Computed values

- orthorhombic Mg₃ZnO₄ [Pmmm], uniaxial strain ε = -1% along [010]: PBEsol on HSE06 bands with spin–orbit coupling orientation-averaged electron mobility at room temperature 237.3 cm²/(V s), electron mobility along the stress direction at room temperature 248.3 cm²/(V s), μ_n (⊥ stress, avg., 300 K) 231.9 cm²/(V s)
- tetragonal GaAl₂P₂As [I-4m2], +1.5% equibiaxial strain in (001): PBEsol on HSE06 bands with spin–orbit coupling orientation-averaged electron mobility at room temperature 438.1 cm²/(V s), average electron mobility in the strained plane at room temperature 575.1 cm²/(V s), electron drift mobility at room temperature, perpendicular to the strain plane 164.1 cm²/(V s), hole mobility at room temperature averaged over x, y and z 260.6 cm²/(V s), average hole mobility in the strained plane at room temperature 232.6 cm²/(V s), 300 K hole mobility in the direction normal to the strained plane 316.7 cm²/(V s)
- orthorhombic Ga₂AlN₃ [Imm2], +1% equibiaxial strain in (001): PBEsol on HSE06 bands with spin–orbit coupling orientation-averaged electron mobility at room temperature 1248 cm²/(V s), average electron mobility in the strained plane at room temperature 1250 cm²/(V s), electron drift mobility at room temperature, perpendicular to the strain plane 1243 cm²/(V s), hole mobility at room temperature averaged over x, y and z 59.44 cm²/(V s), average hole mobility in the strained plane at room temperature 59.09 cm²/(V s), 300 K hole mobility in the direction normal to the strained plane 60.13 cm²/(V s)
- hexagonal GeSiC₂ [P-6m2], under 3 GPa pressure: PBEsol on HSE06 bands with spin–orbit coupling orientation-averaged electron mobility at room temperature 176.4 cm²/(V s), in-plane (basal) electron mobility at room temperature 231.5 cm²/(V s), electron mobility parallel to c at room temperature 66.30 cm²/(V s), hole mobility at room temperature averaged over x, y and z 52.89 cm²/(V s), μ_h in the basal plane at room temperature 67.72 cm²/(V s), μ_h (∥ c, 300 K) 23.23 cm²/(V s)